When NiAs-type AuSn (+2% uniaxial strain along [1-100]) is calculated with SevenNet-l3i5 (machine-learned potential), the energy difference ΔE with respect to the unstrained lattice is 1.145 meV per atom and the σ (uniaxial, tension positive) is 0.777 GPa.

We ran r²SCAN on Ga4Al3P3Sb4 (space group R3m) (+6.75% shear strain between [0001] and [1-100]) and found that its energy difference ΔE with respect to the unstrained lattice is 12.95 meV per atom and its σ_shear is 2.484 GPa.